Compound & Space group & Theory & Result \\
\hline
O7 Si2 W1 & P2$_{1}$, No. 4 & r²SCAN+rVV10 & volume 13.0 Å³ per atom \\
O7 V2 W1 & P2$_{1}$, No. 4 & r²SCAN+U+rVV10 & net magnetization 0.20 μ_B/atom \\
Br2 Xe1 & Pmma, No. 51 & r²SCAN+rVV10 & E$_{f}$ -0.04 eV atom⁻¹ \\
Ni11 Sb1 & P-3m1, No. 164 & r²SCAN & largest atomic magnetic moment 0.86 Bohr magnetons; magnetic polarization J 0.58 T; magnitude of the spin polarisation of the Fermi-level density of states 69 %; energetic preference for ferromagnetism over the lowest-lying alternative ordering 35 meV per magnetic atom \\